r2SCAN with a full core hole run on amorphous ternary oxide containing gallium and zinc in a mole ratio of 1 to 1, O atom (neighbours Ga at 1.88 Å (which has 4 O), Zn at 1.94 Å (4 O), Zn at 1.95 Å (4 O), Ga at 2.32 Å (5 O)), pristine, quenched model 5, 1 eV broadening, energies calibrated against the measured ZnO peak (remark: not checked against measurements; a learned potential made the glass) finished: O K-edge XAS peak cross-section (1st of 3 peaks) = 1.40 Mb, σ_peak (O K-edge, 2nd of 3 peaks) = 0.56 Mb, oxygen K-edge X-ray absorption cross section at peak 3 of 3 = 0.65 Mb